With r²SCAN+rVV10, we obtain for the reaction Ta-O + NH3 → Ta-NH2 + H-O of one molecule with one Ta-O bond in Ta2O5 with an amorphous structure (single typical site, bond length 2.02 Å, target Ta coordination: 6 O, leaving O coordination: 2 Ta, bond angle at O: 167°, molecule alongside but not yet reacted) (remark: a learned potential made the glass; other bonds change too) a net Bader charge of the tantalum atom under attack of 2.99 e, a net Bader charge on the departing O of -1.15 e, a Bader charge on the N atom of the molecule of -1.24 e and a QTAIM charge of the transferred H atom of 0.45 e.